r²SCAN predicts that ordered Hg0.25Cd0.75Se0.5Te0.5 [R3m] has a calculated E_g of 0.20 eV. MS-B86bl gives thorium nitride iodide [P4/nmm] a calculated E_g of 2.84 eV. In experiments on unstrained PbS (phase not stated), the band gap is 0.4 eV (195 K). sX-LDA gives lead monosulfide [Amm2] (ε_biax = +0.5% in the (001) plane) a calculated E_g of 0.36 eV. revM06 predicts that Mn2GeBr6 [P-31m] (ordered P-31m structure with 67% unlike-atom pairs) has a calculated E_g of 5.39 eV.